Simulation summary

r2SCAN+rVV10 gives a substrate-free alpha-Al2O3 film (R-3c corundum) with (10-10) orientation and 12 layers of cations (indexed with a = 4.8 Å, b = 4.8 Å, c = 13.0 Å, coverage of 2 NH3 per 62 Å² on each surface) (remark: not checked against measurements) a ⟨dM–OH⟩ for surface μ_2-OH of 1.87 Å and a mean QTAIM charge of surface OH with 2 nearest-neighbour cations of -0.86 e.
r2SCAN+rVV10 predicts that an M-phase (P21/c) ZrO2 (-111) film with 8 layers of metal ions and vacuum on both sides (double-sided H2O adsorption, 4 per side per 44 Å² cell) (remark: not checked against measurements; some molecules are loosely bound and turn easily; sensitive to the arrangement of H) has an average bond length d of OH with 2 cation neighbors on the higher-vacuum-level side of 2.19 Å, a ⟨q_Bader⟩ for OH coordinated by 2 cations on the higher-E_vac surface of -0.70 e, a mean Bader charge of H2O bound to no cations (at the face with the higher vacuum level) of -0.01 e, an average bond length of H2O bonded to 1 cation on the surface with the higher vacuum level of 2.35 Å and an average net Bader charge of H2O with 1 cation neighbor at the higher-vacuum-level surface of 0.00 e.
r2SCAN+rVV10 gives a vacuum-separated HfO2 (011) slab containing 8 cation planes and constructed from the non-centrosymmetric orthorhombic structure (space group Pca2_1) ([001] polar axis, 1×2 in-plane cell, 3 OH⁻ per 74 Å² cell bound to the positive side, each balanced by one H⁺ bound to the negative side) (remark: not checked against measurements; it may have no barrier to the lower form; only metastable) a mean length of the bonds from OH to its 2 coordinating metal ions at the negative polar termination of 2.24 Å and a ⟨q_Bader⟩ for OH coordinated by 2 cations on the negative polar face of -0.70 e.
r2SCAN+rVV10 gives a vacuum-separated Hf0.5Zr0.5O2 (100) slab containing 2 cation planes and constructed from the non-centrosymmetric orthorhombic structure (space group Pca2_1) (spontaneous polarization along c, Hf/Zr/Hf/Zr plane sequence, top and bottom surfaces each with 2 H2O added per 26 Å²) (remark: not checked against measurements) a mean length of the bonds from OH to its 2 coordinating metal ions at the negative polar termination of 2.21 Å, a ⟨q_Bader⟩ for OH coordinated by 2 cations on the negative polar face of -0.70 e, an average M–H2O bond length for H2O attached to 1 metal center at the P− surface of 2.34 Å and an average net Bader charge of 1-fold cation-coordinated H2O at the negative polar surface of 0.01 e.
r2SCAN+rVV10 predicts that a free-standing TiO2(100) thin film (rutile, P42/mnm, 6 cation layers) (2×2 slab, coverage of 8 H2O per 54 Å² on each face) (remark: not checked against measurements) has a ⟨dM–OH⟩ for surface μ_2-OH of 2.01 Å, a mean QTAIM charge of surface OH with 2 nearest-neighbour cations of -0.62 e, a ⟨q_Bader⟩ of surface H2O not bound to cations of 0.01 e, a mean cation–H2O bond distance for 1-fold coordinated H2O at the surface of 2.15 Å and a net Bader charge averaged over surface H2O units each bonded to 1 metal ion of 0.02 e.
r2SCAN+rVV10 gives a free-standing GeO2(101) thin film (rutile, P42/mnm, 6 cation layers) (2×1 slab, coverage of 2 H2O per 46 Å² on each face) (remark: not checked against measurements) a ⟨dM–OH⟩ for surface μ_2-OH of 1.92 Å and a mean QTAIM charge of surface OH with 2 nearest-neighbour cations of -0.61 e.